Simulation summary

(2×1) Si(100) with one fluorine atom chemisorbed on each atom of the surface dimers, etch step (*Si)2(*SiF)SiF + HCl(g) → (*Si)2SiClF + *SiHF (HCl breaking the Si-Si dimer bond), 1.18 nm² cell | r²SCAN+rVV10 (remark: its k-points omit Γ, so the gap may be too wide) | HOMO level of the slab before the etch step (E_vac = 0) -6.77 eV | LUMO level of the slab before the etch step (E_vac = 0) -5.34 eV
SiHI2* → SiI2* + H* on C49 TiSi2(021) (Si-terminated, a < c < b setting) | rev-vdW-DF2 (remark: a lower path, on which other bonds change too, may exist) | silicon-hydrogen distance in the activated complex (bond being broken) 2.14 angstrom | magnitude of the imaginary frequency at the transition state in the rigid-slab approximation 116 cm-1 | Bader charge on the adsorbate in the transition state (net) -0.76 e | ΔZPE‡ (forward) -0.05 eV
surface reaction WO2_ads → WO_ads + O_ads on single-crystal W(110) | r²SCAN+rVV10//rev-vdW-DF2 (remark: the same calculation in rev-vdW-DF2 missed its lab check) | E_TS − E_IS, with the adsorbed reactant as initial state 0.86 eV | transition-state energy referenced to the vapour-phase reactant -6.06 eV
clean, unfunctionalized surface of amorphous HfO2, MoCl5 adsorbed on a full inhibitor layer of butanethiol (bound by BuSH → C4H9S* + H*; 0.8 per nm²), 1.19 nm² cell | transition-state theory on HSE06-D3(BJ)//r²SCAN+rVV10 (remark: not checked against measurements; one patch of a glass that a learned potential made; with estimated vibrations) | activation energy for molecular desorption from the Arrhenius equation at 400 °C 2.79 eV | log10 k_des (k_des in s⁻¹) for desorption of the intact molecule at 250 °C -10.1 | log10 k_des (k_des in s⁻¹) for desorption of the intact molecule at 400 °C -4.1 | log10 k_des (k_des in s⁻¹) for desorption of the intact molecule at 550 °C -0.3
gaseous ZnCl2(NMe3)⁺, doublet, in loosely held pieces, cation of: dichloro(trimethylamine)zinc | ωB97X-D3(BJ) | charge on the Zn atom from Hirshfeld population analysis (HPA) 0.59 e | minimum Hirshfeld charge on a single Cl atom -0.28 e | maximum Hirshfeld partial charge among the Cl atoms -0.23 e | Zn Hirshfeld spin population 0.00 | unpaired spin population on each chlorine from Hirshfeld analysis 0.00
AbA BcB-stacked MoS2 bilayer at 0° twist, under a vertical pressure of 0.5 GPa, sites lettered from the bottom, anions in capitals | r²SCAN+rVV10 (remark: not checked against measurements) | Δn_e transferred from the lower to the upper layer 1.98 ×10¹² cm⁻²
Mo(110)-(2×1) with 0.5 ML of O in threefold hollow sites, surface Mo atom (bonded to 2 O and 10 Mo, and to F of the adsorbate; 1.1 Å below the adsorbate-free surface's top heavy atom) beside intact adsorbed HfF4, coverage 0.89 per nm² | PBEsol ΔSCF on r²SCAN+rVV10 geometries (remark: its lab check passed, but had no case like this) | Fermi-referenced Mo 3d5/2 XPS binding energy calibrated to a single measured peak 228.27 eV | Mo 3d5/2 relative binding energy (substrate line set to zero) 0.37 eV
gas-phase reaction HfCl2(OiPr)2 → HfCl(OiPr)2 + Cl | PBE0-D3(BJ) (remark: not checked against measurements) | bond dissociation enthalpy (BDE) at 298 K 512.7 kJ mol⁻¹ | reaction entropy at 298 K and 1 bar 137 J/(mol K)
gas-phase dissociative ionization e⁻ + Ru(allyl)(CO)3 → Ru(CO)3 + allyl⁺ + 2 e⁻ | PBE0-D3(BJ)//ωB97X-D3(BJ) (remark: not checked against measurements) | thermodynamic energy threshold E_thr at 0 K 10.76 eV
clean (0001)-oriented α-Al2O3 surface, surface O atom (bonded to H and 3 Al; donating an H bond to O; 0.1 Å below the adsorbate-free surface's top heavy atom) beside reacted acetic acid (split into C2H3O2 (on Al) and H (on O)), coverage 0.73 per nm² | r²SCAN on r²SCAN+rVV10 geometries (remark: other products may be lower) | Bader charge on O in the ground state -1.60 e | q_Bader(O) with the core hole (hole charge included) -0.94 e
polar Pca2₁ phase of Hf0.5Zr0.5O2 with 12.5 cat.% Sn, stress-free, one quasi-random Hf14Zr14Sn4O64 cell, uniform polarization reversal through the tetragonal structure | r²SCAN+rVV10 (remark: the tetragonal structure is no minimum here, so the path may pass by others) | volume per cation at the transition state 33.48 Å^3 | computed band-gap energy (at the transition state) 4.3 eV
amorphous Si3N4 with 4.3×10¹⁴ cm⁻² NH2 and 4.3×10¹⁴ cm⁻² NH, reaction CHO2* + H2O → HCOOH + OH* at a full inhibitor layer of HCOOH (bound by HCOOH + NH2* → CHO2* + NH3; 4.3 per nm²), 1.16 nm² cell | r²SCAN+rVV10 (remark: this method missed its lab check on layers' densities and losses; its edge-sharing tetrahedra may be unusually reactive; one patch of a glass that a learned potential made; the slab has a lower form) | E_a from the adsorbed state 0.78 eV | transition-state energy relative to the separated reactants 0.21 eV | energy change of reaction from isolated reactants to adsorbed products -0.29 eV | ΔE, separated reactants → separated products -0.11 eV | E_des of the gaseous product 0.18 eV
elementary step Ta(CH3)* + H* → Ta* + CH4* on TaSi2(10-12) with Si termination | harmonic transition-state theory on r²SCAN+rVV10//rev-vdW-DF2 (remark: the same calculation in rev-vdW-DF2 missed its lab check on barriers; the saddle is only one stage's, and another may be higher; DFT didn't follow the whole path) | lg(k_f/s⁻¹) at 200 °C, site-normalised, unit coverages 1.4 | lg(k_f/s⁻¹) at 300 °C, site-normalised, unit coverages 3.4 | lg(k_f/s⁻¹) at 400 °C, site-normalised, unit coverages 4.8 | 300 °C reverse rate constant per site at unit coverages, log10(k/s⁻¹) 10.0
scission of surface-bound CCH2CH2CCCHCHC into surface-bound CCH2CH2C and CCHCHC on Ir(111) predosed with O to 5.8 atoms/nm², 1.03 nm² cell | optB88-vdW//rev-vdW-DF2 (remark: not checked against measurements; the layer rearranges into a higher form than its reference, and a lower one may exist) | surface reaction energy ΔE, each adsorbate in its own cell 0.08 eV
an O vacancy near the interface of amorphous SiO2 on amorphous InGaZnO4, 1.6 Å into the amorphous SiO2 from interface 1, total charge 0, reaction: the O vacancy + H2 → 2 H on its cations | r²SCAN (remark: one path at one site in one model; the bonds that change differ from those named; may include a change elsewhere in the stack; not checked against measurements) | E_IS relative to neutral site + H2(g) -0.04 eV | apparent reaction barrier measured from the isolated neutral site and gaseous H2 1.65 eV | E_FS relative to neutral site + H2(g) -0.44 eV
a single Ru adatom on Ru(0001) with Mn in a quarter of its top layer | RPBE (remark: the same calculation in r2SCAN+rVV10 missed its lab check on metal adatoms; the added element's arrangement is assumed) | E_ads (vs. isolated atom, negative = bound) -4.967 eV
gas-phase dissociative electron attachment e⁻ + SnMeF2 → SnF2⁻ + CH3 | r²SCAN-D4//ωB97X-D3(BJ) (remark: not checked against measurements) | thermodynamic energy threshold E_thr at 0 K -0.41 eV
gas-phase dissociative electron attachment e⁻ + TaCl3(NMe2) → TaCl3 + NMe2⁻ | B2GP-PLYP-D3(BJ)//ωB97X-D3(BJ) (remark: not checked against measurements; a ground state's spin is unsure) | thermodynamic energy threshold E_thr at 0 K 3.49 eV
gas-phase ion-pair formation e⁻ + BF3(thf) → BF3⁻ + THF⁺ + e⁻, thf: tetrahydrofuran | B2GP-PLYP-D3(BJ)//ωB97X-D3(BJ) (remark: not checked against measurements) | thermodynamic energy threshold E_thr at 0 K 10.63 eV
3C-SiC in F-43m, carbon divacancy (VC–VC), in its lowest form at each charge | r²SCAN (remark: not checked against measurements) | P_min (q = 0), lowest principal value of the elastic dipole tensor P_ij (P > 0 for expansion) -25.6 eV | P_2 (q = 0), elastic dipole tensor eigenvalue with P_1 ≤ P_2 ≤ P_3 (positive for expansion) 4.9 eV | largest eigenvalue of the defect force-dipole tensor at charge 0 (positive when the defect expands the lattice) 13.2 eV
CaF2-type NiSi2, vacancy-mediated B diffusion on the Si sublattice, path: the lowest for long-range travel | RPBE (remark: not checked against measurements) | migration barrier E_m 1.27 eV | ΔV_m (> 0 if the migration barrier rises under compression) -1.6 Å^3 | strain derivative of the migration barrier for biaxial strain in the (001) plane (tensile positive), minimum over orientations 6 meV/% | highest slope of migration energy vs. tensile biaxial strain in the (001) plane among hop orientations 13 meV/% | smallest signed change in migration barrier per unit tensile strain over all orientations, uniaxial stress along [100] -1 meV/% | upper limit over orientations of the slope of hopping barrier versus tensile strain, uniaxial loading along [100] 4 meV/%
Ni adatom defect on a suspended 1T-SnSe2 monolayer | HSE (remark: not checked against measurements) | binding energy of the free neutral atom to the sheet (positive if bound) 3.30 eV
α-quartz SiO2 in P3221, Ir atom occupying a Si lattice site (IrSi), net spin 1 μB at charge +2 and 0 μB at charge +1 | r²SCAN (remark: one charge would lose its carrier to a band; such values missed their lab check) | effective vibrational energy ħΩ of the charge +2 state along the +2/+1 configuration coordinate 20 meV | ΔE_rel at q = +1, initial geometry q = +2 1.03 eV | S (q = +1, from the q = +2 geometry) 30 | effective vibrational energy ħΩ of the charge +1 state along the +2/+1 configuration coordinate 25 meV | free-to-bound emission linewidth at 0 K (electron capture in charge state +2) 0.54 eV
wurtzite AlN with Ca on 25% of the cation sites and Ge on 25% of the cation sites, stress-free, one quasi-random Al24Ca12Ge12N48 cell, single domain | HSE (remark: the same calculation in r2SCAN+rVV10 missed its lab check) | piezoelectric coefficient d33 8.0 pm/V | piezoelectric coefficient d31 -3.5 pm/V | piezoelectric coefficient d15 -3.4 pm/V | d33,f with in-plane substrate clamping, along c 5.21 pm/V